Formula & System & Theory & Remark & Result \\
\hline
C on O's site in a stack of monoclinic HfO2(001) between TiN(111) electrodes & 1.4 Å from the electrode's outer plane at interface 1, at a site bonded to 2 Hf + 1 Ti, 6.3×10¹³ per cm² & PBEsol & one site in one model; the defect moves or rebonds away from this site; not checked against measurements & ΔE$_{form}$ (Fermi level of the electrode, bulk graphite and O$_2$ molecule references) 4.86 eV \\
interstitial O in a stack of amorphous HfO2 and amorphous SiO2 between TiN(001) electrodes with 1.7 more O per nm² & 10.9 Å from the electrode's outer plane at interface 2 (with the amorphous SiO2) and 0.1 Å from the boundary between the oxides, in the amorphous HfO2, 8.6×10¹³ per cm² & LAK & one site in one model; the defect moves or rebonds away from this site; includes a wider rearrangement of the stack; a lone defect's would differ; only one void was searched; not checked against measurements & defect formation energy at the electrode Fermi level, referenced to O$_2$ molecules -4.29 eV \\